h-BN in P63/mmc, +2.4% biaxial strain in the (0001) plane / GGA-PBE / calculated band-gap energy 3.37 eV [observed: unstrained BN (hexagonal, P63/mmc): band gap = 6.4 eV (approximate)]